Calculated properties

r2SCAN+U run on Cu3MnO12Se4 [P-1, triclinic] finished: elastic constant (C11) = 107 GPa, elastic constant (C12) = 22.2 GPa, elastic constant (C13) = 57.1 GPa, elastic constant (C22) = 113 GPa, elastic constant (C23) = 44.5 GPa, elastic constant (C33) = 133 GPa
r2SCAN+rVV10 run on InLa4Te3 [I4/mmm, tetragonal] finished: states at Fermi level with spin-orbit coupling = 0.37 per eV per atom
DFT (r2SCAN) run on F6HKRh [P1, triclinic] finished: energy of formation = -2.05 eV per atom
r2SCAN+rVV10 run on IrSb2Sr [Immm, orthorhombic] finished: electrons per atom (filled shells, Ir 5d) = 8.3, band centre from the Fermi level (filled shells, Ir 5d) = -2.87 eV, electrons per atom (filled shells, Sb 5s) = 1.7, band centre from the Fermi level (filled shells, Sb 5s) = -9.90 eV, electrons per atom (filled shells, Sb 5p) = 3.6, band centre from the Fermi level (filled shells, Sb 5p) = -3.52 eV
DFT (r2SCAN) run on LiPt [P-6m2, hexagonal] finished: shear modulus = 55.6 GPa, Young's modulus = 145 GPa, Poisson ratio = 0.31, density = 12.3 g/cm³, hydrostatic bulk modulus = 118 GPa, universal anisotropy index = 2.1
DFT (r2SCAN) run on GaLaRu [P4/nmm, tetragonal] finished: elastic constant (C11) = 154 GPa, elastic constant (C12) = 64.7 GPa, elastic constant (C13) = 26.1 GPa, elastic constant (C33) = 74.2 GPa, elastic constant (C44) = 9.4 GPa, elastic constant (C66) = 68.8 GPa
hybrid DFT (HSE06) run on Ag4Sn2Se5 [R-3m] finished: computed band gap with spin-orbit coupling = 0.00 eV
DFT (r2SCAN) run on NbW2 [Fmmm, orthorhombic] finished: plasma frequency = 7.09 eV, rms Fermi velocity = 8.54 ×10⁵ m/s, resistivity times mean free path = 8.73 ×10⁻¹⁶ Ω m², lowest plasma frequency = 6.76 eV, highest plasma frequency = 7.36 eV, resistivity times mean free path along best axis = 8.07 ×10⁻¹⁶ Ω m²
DFT (r2SCAN) run on CaSc2GaO [P4/mmm] finished: unscreened plasma energy of free electrons = 2.84 eV, least unscreened plasma energy over polarisations = 2.29 eV, lowest plasmon = 0.63 eV, width of clear window above plasmon = 0.01 eV, sunlight absorbed by an opaque piece = 50 %, daylight through a 10 nm film = 25 %
DFT (r2SCAN) run on Sr2VN3 [Cmcm] finished: mean Bader charge (Sr) = 1.49 e, mean Bader charge (V) = 1.91 e, mean Bader charge (N) = -1.63 e
DFT (r2SCAN) run on As2BaRh [Fmm2, orthorhombic] finished: resistivity times mean free path along worst axis = 159 ×10⁻¹⁶ Ω m²
r2SCAN+U run on BiCrO6Sn [P42nm, tetragonal] finished: electron density of states mass = 0.31 m_e, effective density of conduction states at 300 K = 4.4e+18 per cm³, distance to the next conduction band of its spin = 0.46 eV, hole mass = 12 m_e, hole density of states mass = 11 m_e, effective density of valence states at 300 K = 9.5e+20 per cm³
DFT (r2SCAN) run on Ag2Ca5In [I4/mcm, tetragonal] finished: permittivity at 633 nm (ε1) = -10, permittivity at 633 nm (ε2) = 9.6
DFT (r2SCAN) run on InPd4Si [Pnma, orthorhombic] finished: mean Bader charge (Pd) = -0.39 e, mean Bader charge (In) = 0.66 e, mean Bader charge (Si) = 0.91 e
r2SCAN+U run on Mn2Nb2O7 [C2/m] finished: mean electron mass = 3.00 electron masses
r2SCAN+rVV10 run on Bi4SeY5 [I4/m, tetragonal] finished: absorption of a small sphere in water (400 to 700 nm) = 12 μm²/μm³, absorption of a small sphere in water (700 to 1350 nm) = 4.2 μm²/μm³
r2SCAN+U run on Cu6AmO8Cl [Fm-3m] finished: net moment = 0.25 μB per atom
r2SCAN+rVV10 run on AsSe6Ti2 [C2/m, monoclinic] finished: energy of formation = -0.86 eV per atom
hybrid DFT (HSE06) run on AcO4V [I41/amd, tetragonal] finished: computed least direct gap = 4.74 eV, computed band gap with spin-orbit coupling = 4.65 eV, computed least direct gap with spin-orbit coupling = 4.74 eV
DFT (r2SCAN) run on Ge3SiZr4 [Pm, monoclinic] finished: elastic constant (C46) = 2.6 GPa
DFT (r2SCAN) run on Sc8Sn [I4/mmm, tetragonal] finished: mean Bader basin volume (Sc) = 20.8 Å³, mean Bader basin volume (Sn) = 40.9 Å³
DFT (r2SCAN) run on BaCsF6Zn [Imma, orthorhombic] finished: field gradient Vzz (Cs) = -11.7 ×10²¹ V/m², field gradient's asymmetry (Cs) = 0.46, quadrupole coupling size (Cs) = 0.969 MHz, highest NQR line (Cs) = 0.203 MHz, field gradient Vzz (Ba) = -12.1 ×10²¹ V/m², field gradient's asymmetry (Ba) = 0.09
r2SCAN+U run on perovskite FeO3Y finished: electron mass (along a) = 2.3 m_e, electron mass (along c) = 5.7 m_e, electron mass (along b) = 7.2 m_e
r2SCAN with spin–orbit coupling run on Fe6Sc12Zn [Im-3, cubic] finished: spin magnetisation = 0.27 T
r2SCAN+rVV10 run on La3GeBi [Cmcm] finished: nearest neighbours (La–Ge) = 2.97 Å, nearest neighbours (La–Bi) = 3.38 Å
DFT (r2SCAN) run on B2CuO16S4 [P-1, triclinic] finished: net moment = 0.04 μB per atom
DFT (r2SCAN) run on Li13Si4 [Pbam] finished: resistivity times mean free path along worst axis = 158 ×10⁻¹⁶ Ω m²
DFT (r2SCAN) run on O9PaSr3Ti2 [P-3m1, trigonal] finished: energy of formation = -3.43 eV per atom
DFT (r2SCAN) run on Mn2TaZr [P4/mmm, tetragonal] finished: elastic constant (C11) = 365 GPa, elastic constant (C12) = 108 GPa, elastic constant (C13) = 103 GPa, elastic constant (C33) = 353 GPa, elastic constant (C44) = 56.8 GPa, elastic constant (C66) = 60.5 GPa
r2SCAN+U run on Ca5Co2O12Sc2 [C2, monoclinic] finished: energy of formation = -2.77 eV per atom
r2SCAN+rVV10 run on C15H8BrNS2 [P-1] finished: elastic constant (C24) = -0.6 GPa, elastic constant (C25) = -0.5 GPa, elastic constant (C26) = 2.7 GPa, elastic constant (C34) = -0.7 GPa, elastic constant (C35) = 9.1 GPa, elastic constant (C36) = -0.9 GPa
r2SCAN+rVV10 shifted to the HSE06 gap run on C6H10N18O4 [P21/c, monoclinic] finished: onset of direct absorption at 1 per μm = 3.23 eV, computed onset above band gap = 0.09 eV, onset of direct absorption at 10 per μm = 3.23 eV, direct absorption at 589 nm = 0.00 per μm, efficiency of an ideal solar cell 0.5 μm thick by direct absorption = 2.4 %